DFT results

SiHBr3* on Si-terminated t-MoSi2(112)
functional: detailed balance with unit sticking on optB88-vdW//rev-vdW-DF2
remark: the same calculation in rev-vdW-DF2 missed its lab check on binding energies
log10(kd/s⁻¹) for desorption at 200 °C: 10.8
log10(kd/s⁻¹) for desorption at 300 °C: 11.8
log10(kd/s⁻¹) for desorption at 400 °C: 12.4

clean Cu(111) surface, reaction [C4H9O3P]H* + Ru(EtCp)2 → [C4H9O3P]Ru(EtCp)* + EtCpH (Ru(EtCp)2 = bis(ethylcyclopentadienyl)ruthenium) at a full inhibitor layer of butylphosphonic acid (bound by BuPO3H2 → PC4H10O3* + ½ H2; 5.4 per nm²), less one molecule per cell,, A = 1.48 nm², P = 10 Pa
functional: transition-state theory on r²SCAN+rVV10
remark: not checked against measurements; no saddle was found; the products lie above the transition state; the reference layer relaxed to a lower form; with estimated vibrations
log10(r_net / s⁻¹) per site at 150 °C, competing reactions neglected: -31.8
log10(r_net / s⁻¹) per site at 250 °C, competing reactions neglected: -25.5
log10(r_net / s⁻¹) per site at 350 °C, competing reactions neglected: -21.2

a-HfO2 with a surface OH coverage of 6.7 per nm², dimethylbis(methylcyclopentadienyl)hafnium adsorbed on a full inhibitor layer of (dimethylamino)trimethylsilane (bound by SiMe3(NMe2) + H* → SiC3H9* + C2H7N; 2.5 per nm²), less one molecule per cell,, 1.19 nm² periodic slab model
functional: ωB97M-V//r²SCAN+rVV10
remark: not checked against measurements; one patch of a glass that a learned potential made
energy change on adsorption of the intact molecule (negative if bound): -1.24 eV

Ge (Fd-3m) doped with 1.56 at.% substitutional As (6.8×10²⁰ cm⁻³), non-SOC calculation, ordered array of neutral impurities, host at its undoped r2SCAN lattice constants, conduction band edge defined at L
functional: r2SCAN meta-GGA
remark: not checked against measurements
Γ-valley energy relative to the conduction band minimum in the undoped host: -0.062 eV
doping-induced shift of the Γ valley relative to the conduction band edge: -0.023 eV
undoped-host conduction valley offset from the CBM at 0.81 along Γ→X: 0.346 eV
Δ(E_valley − Ec), doped minus undoped, for the CB valley at 0.81 of Γ→X: 0.004 eV

free pair of neutral boron and silicon atoms, lowest electronic state located, positive if the negative end points away from Si
functional: scalar-relativistic r²SCAN
dipole moment function μ(R) at R = 0.7 Å: 1.61 D
dipole moment function μ(R) at R = 0.8 Å: 1.63 D
dipole moment function μ(R) at R = 0.9 Å: 1.61 D
dipole moment function μ(R) at R = 1 Å: 1.48 D
dipole moment function μ(R) at R = 1.1 Å: 1.24 D
dipole moment function μ(R) at R = 1.2 Å: 0.23 D

polar o-phase (Pca21) Hf0.5Zr0.5O2 (001) film with 6 layers of metal ions and vacuum on both sides, spontaneous polarization along c, Hf/Zr/Hf/Zr plane sequence, 2 H2O/26 Å² adsorbed on each face, 1 H⁺/26 Å² shifted from the + face to the − face
functional: one-shot HSE06 on r²SCAN+rVV10 orbitals and geometries
remark: not checked against measurements; rough, as the bare film leaves this phase
ΔE_ads per cell for H2O on the clean film (negative for exothermic adsorption): -5.020 eV

the transition state of the gas-phase silylation WF6 + SiHCl3 → W(SiCl3)F5 + HF, singlet path
functional: ωB97X-D3(BJ)
abs(ν_imag): 946 cm^-1
length of the additional W-H bond between the two reactants: 2.01 Å
Mayer bond order (MBO) of the additional W–H bond linking the reactants: 0.17
Hirshfeld charge of the first reactant fragment: -0.08 e

tetragonal (P42/nmc) HfO2 with N on 3.12% of the anion sites and compensating vacancies on 1.56% of the O sites, clamped to the polar phase's (111) plane at 0% biaxial strain, in its own lowest orientation, Hf32O61N2 cell
functional: HSE06 on r²SCAN+rVV10 geometries
remark: not checked against measurements; the tetragonal cell is distorted, and is tetragonal only on average
calculated band gap Eg (counting any defect levels): 5.45 eV

gaseous TaH2, name: tantalum dihydride
functional: ωB97M-V//ωB97X-D3(BJ)
remark: a ground state's spin is unsure
Ta 6s contribution to the orbital occupied by the extra electron at the optimized anion geometry: 48 %
Ta 5d contribution to the orbital occupied by the extra electron at the optimized anion geometry: 35 %
fraction of the excess-electron orbital not spanned by the occupied free-atom shells at the anion equilibrium geometry: 13 %
rms radius of the added electron's orbital at the anion equilibrium geometry: 2.2 Å

a 4-layer stack of MoS2 in AbA BcB AbA BaB stacking, sites lettered from the bottom, anions in capitals
functional: optB86b-vdW
remark: not checked against measurements
lattice const. (fixed to the 1L value): 3.161 Å
areal binding energy per interlayer interface: 25.26 meV/Å^2
electrostatic potential difference (vacuum above minus vacuum below): 0.0 mV
perpendicular 2D polarization P⊥ (positive from bottom to top): 0.000 pC/m

gas-phase conversion of ZrCl4 to Zr(SiH3)Cl3 via silylation by Si2H6 with release of SiH3Cl
functional: transition-state theory with Eckart tunneling on PBE0-D3(BJ)//ωB97X-D3(BJ)
remark: not checked against measurements
decadic logarithm of the reaction rate constant in cm³ per molecule per second at 100 °C in the high-pressure limit: -33.6
decadic logarithm of the reaction rate constant in cm³ per molecule per second at 200 °C in the high-pressure limit: -29.5
decadic logarithm of the reaction rate constant in cm³ per molecule per second at 300 °C in the high-pressure limit: -26.8
decadic logarithm of the reaction rate constant in cm³ per molecule per second at 400 °C in the high-pressure limit: -24.9

amorphous InGaZnO4 (cooled at 3 K/ps), In atom (with a share of the trapped electrons; neighbours O at 2.12, 2.23, 2.25 and 2.41 Å; nearest metal Zn at 2.58 Å; 1.67 Å from the defect) at an O vacancy (charge 0; the missing O was bonded to 1 In, 1 Ga and 1 Zn; nearest metals In at 1.7 Å, Zn at 2.0 Å, Ga at 2.1 Å, Zn at 2.8 Å and Ga at 3.1 Å)
functional: HSE06 ΔSCF on r²SCAN geometries
remark: not checked against measurements; a learned potential made the glass; it may ionize in a larger cell
In 3d XPS binding energy shift vs. the mean over In atoms in the defect-free film: -0.79 eV

W(110) with a terrace O coverage of 3.5 nm⁻², etch step *WO2 + *O → WO3(g) (the W is an adatom, and takes O from the terrace), in-plane supercell area: 1.13 nm2
functional: r²SCAN+rVV10
remark: not checked against measurements
Ea: 0.80 eV
reverse reaction barrier with the products still adsorbed: 0.17 eV
largest cumulative energy rise from any state to a later one on the reaction and desorption pathway: 7.16 eV

Rh single atom + 2 V_Se2 (adjacent columns) in free-standing 1H-MoSe2 monolayer, as adsorbed
functional: r²SCAN+rVV10
Bader charge of Rh: -0.23 e
Hirshfeld spin moment of Rh: 0.23 μB
total spin moment of the cell: 1 μB
minimum Rh–Mo separation: 2.35 Å
minimum Rh–Se separation: 2.54 Å

intermediate in the aqueous cleavage of the Ti-N bond of Ti(NH2)3-NHTi(NH2)3 (a cluster model of a nitrogen-rich nitride of Ti) by HF2⁻, 3 further explicit waters, etchant at 1 mol/L, a path on which the metal first binds the new group; at this point: with the bond whole and a new group other than water on the metal
functional: B3LYP-D4/C-PCM
interatomic distance r(Ti-N) for the bond to the departing group: 2.183 Å

Ga vacancy near the interface of Al2O3 on GaN(0001), in GaN, 6.1 Å from interface 1 (GaN (0001), Ga face, against Al2O3), 4 N neighbours
functional: HSE06 hybrid DFT
remark: one site in one model; a metastable level; the defect moves or rebonds away from this site; a broken-symmetry spin state; this method missed its lab check; includes rebonding
position of the vertical +2 → +1 level above the top of the valence band of GaN: 1.98 eV
relaxation energy after the vertical transition from charge +2 to +1: 1.02 eV
offset ΔQ of the potential energy minima in the configuration coordinate diagram, +2/+1: 12.3 amu^½ Å

diamond cubic silicon, W_i defect, charge state 0, 1×10²⁰ defects per cm³
functional: r²SCAN + T-matrix and Boltzmann transport
remark: this method missed its lab check
average inverse relaxation time for phonon-defect scattering at 1 THz (force-constant change ΔK only): 0.028 ns⁻¹
average inverse relaxation time for phonon-defect scattering at 1.5 THz (force-constant change ΔK only): 0.18 ns⁻¹
average inverse relaxation time for phonon-defect scattering at 2 THz (force-constant change ΔK only): 0.78 ns⁻¹
average inverse relaxation time for phonon-defect scattering at 3 THz (force-constant change ΔK only): 19 ns⁻¹
average inverse relaxation time for phonon-defect scattering at 4 THz (force-constant change ΔK only): 140 ns⁻¹
average inverse relaxation time for phonon-defect scattering at 6 THz (force-constant change ΔK only): 150 ns⁻¹

gas-phase oxidative addition MoCp2 + SiH2Cl2 → Mo(SiH2Cl)Cp2Cl
functional: PBE0-D3(BJ)//ωB97X-D3(BJ)
remark: the same calculation in ωB97M-V missed its lab check on transition metals' reaction enthalpies
298 K reaction enthalpy: -136.7 kJ mol⁻¹

alpha-quartz silica [P3221], V_O–Sn_Si pair, charge -1, spin 1/2, about C1 symmetry, nucleus: O with 1 Si at 1.58 Å and 1 Sn at 2.02 Å, 2.02 Å from the atom with the most spin
functional: r²SCAN on HSE06 geometries
remark: in a test radical the isotropic part was over 25% off the all-electron value
isotropic ¹⁷O hyperfine constant A_iso: -28.2 MHz
A_dip(¹⁷O) (A∥ = A_iso + 2A_dip): -4.30 MHz

W5Si3 [I4/mcm], Si on W's site, site of multiplicity 16 and symmetry m..
functional: PBEsol + dilute-defect thermodynamics with r²SCAN vibrations
remark: not checked against measurements
log₁₀ of the thermal-equilibrium defect concentration per lattice site at 400 °C at exact stoichiometry: -13.2
log10 of the equilibrium defect concentration per lattice site at 400 °C with 0.2 at.% excess Si: -7.3
log10 of the equilibrium defect concentration per lattice site at 400 °C with 0.2 at.% excess W: -16.2

tetragonal (P42/nmc) HfO2 with Gd on 12.5% of the cation sites, Ge on 6.25% of the cation sites and compensating vacancies on 3.12% of the O sites, stress-free, one quasi-random Hf26Gd4Ge2O62 cell
functional: r²SCAN+rVV10
remark: not checked against measurements; the tetragonal cell is distorted, and is tetragonal only on average
smallest pseudocubic lattice constant: 5.085 Å
second-longest pseudocubic lattice parameter: 5.126 Å
longest pseudocubic lattice parameter: 5.131 Å

h-boron nitride [P63/mmc], As_B defect
functional: DD-RSH-CAM
remark: a charge may not be stable
E_ZPL (electron capture, initial charge +1): 5.14 eV
dFC (electron capture, initial charge state +1): 0.94 eV
mean phonon energy ħω for electron capture at q = +1: 94 meV
lower bound on the HR factor for electron capture at charge +1: 10.0
configuration-coordinate crossing-point barrier for electron capture by the +1 charge state: 4.69 eV
emission peak energy for radiative electron capture in charge state +1: 4.20 eV

hydroxylated alpha-Al2O3 (0001) carrying 15.3 × 10¹⁴ bridging OH/cm², band of the antisymmetric C-H stretch of CH3 bonded to Si (4 modes per cell) at the reacting site after the step O-H* + SiMe2(NMe2)2 → O-SiMe2(NMe2)* + HNMe2, slab model with a cell area of 1.4 nm²
functional: r²SCAN+rVV10
remark: such values missed their lab check in r2SCAN+rVV10; the product may have lower forms
intensity-weighted average harmonic wavenumber: 3088 cm^-1
anharmonic wavenumber estimated from a Morse potential: 2959 cm^-1
harmonic wavenumber ν̃ of the deuterated analogue (D instead of H): 2282 cm^-1

amorphous In-Zn-O with In:Zn = 1:1, Zn atom (bonded to 4 O; 2.54 Å from the defect) at an O vacancy holding two H (charge +2; as one H on metal and a hydroxyl; the missing O was bonded to 3 In and 1 Zn; nearest metals Zn at 1.9 Å, In at 2.2 Å, In at 2.2 Å, In at 2.7 Å and Zn at 3.3 Å)
functional: r2SCAN meta-GGA
remark: such values missed their lab check; a learned potential made the glass; the structure isn't a minimum in HSE06
⁶⁷Zn NMR quadrupolar coupling parameter C_Q: 9.7 MHz
asymmetry parameter of the nuclear quadrupole interaction: 0.33